formula  theory  shortest distance across [Å]  interface dipole [eV]
hexagonal NbSi2(10-10)/cubic K2PtCl6(110) stack  r²SCAN+rVV10  2.40  -1.72